nickel in Fm-3m, cubic, step running along the [010] direction on the (100) facet, unreconstructed, one layer high, from the vicinal (501) surface with terraces 8.7 Å wide; r²SCAN+rVV10 on rescaled PBEsol geometries (remark: such dipoles came out smaller than the few measured ones); step-edge dipole p_step per unit cell along the step (positive if the work function drops): 0.240 D